Calculated properties

## Sr3Pt4Ga2 (C2/m, monoclinic)
r²SCAN results
resistivity times mean free path along worst axis: 42.8 ×10⁻¹⁶ Ω m²

## La2Y2Co (C2/m)
r²SCAN results
net magnetic moment: 0.07 μB per atom

## NbRh2Pd2 (Cmcm, orthorhombic)
r²SCAN results
colour CIELAB (L*): 84
colour CIELAB (a*): 0.00
colour CIELAB (b*): -2
colour CIELAB (C*): 2

## Y2Ni2In3 (C2/m)
r²SCAN results
reflectance (450 nm): 48 %
reflectance (550 nm): 54 %
reflectance (633 nm): 54 %
reflectance (650 nm): 53 %

## NiPt2 (I4/mmm)
r²SCAN results
elastic constant (C11): 409 GPa
elastic constant (C12): 148 GPa
elastic constant (C13): 202 GPa
elastic constant (C33): 308 GPa
elastic constant (C44): 118 GPa
elastic constant (C66): 81.0 GPa

## CsNpSbO6 (Imma, orthorhombic)
r2SCAN+U results
nearest neighbours (Sb–O): 1.96 Å
nearest neighbours (Np–O): 2.04 Å
nearest neighbours (Cs–O): 3.20 Å

## YbFe6Ga6 (Immm)
r²SCAN results
volume: 14.1 Å³ per atom

## LaMg14Al (P-6m2)
r²SCAN results
absorption of a small sphere in water (400 to 700 nm): 8.5 μm²/μm³
absorption of a small sphere in water (700 to 1350 nm): 2.0 μm²/μm³